DFT results

Calculations on a surface Co atom (bonded to 7 Si, and to Ta of the adsorbate; 0.4 Å below the adsorbate-free surface's top heavy atom) beside intact adsorbed TaF5 on bare CoSi2(111), ending in a Si-Co-Si trilayer (coverage 0.91 per nm²) with r2SCAN ΔSCF on r2SCAN+rVV10 geometries (remark: its lab check passed, but had no case like this; partly dissociated, with a bond stretched by over 18%) yield a core-level Co 2p3/2 binding-energy shift (relative to the substrate's own line) of 0.39 eV, an initial-state part of the Co 2p3/2 shift (relative to the substrate's own line) of 0.44 eV and a final-state (screening) part of the Co 2p3/2 shift (relative to the substrate's own line) of -0.05 eV.